Calculated properties

Re2Sc (P63/mmc, #194) by DFT (r2SCAN) => G 78.4 GPa, Young's modulus of elasticity 212 GPa, Poisson's coefficient ν 0.35, density 13.5 g/cm^3, K 239 GPa, universal elastic anisotropy (A_U) 0.22
Sr3N (P63/mcm, #193) by r2SCAN+rVV10 => G 10.0 GPa, Young's modulus of elasticity 25.7 GPa, Poisson's coefficient ν 0.29, density 3.11 g/cm^3, K 19.1 GPa, universal elastic anisotropy (A_U) 4.1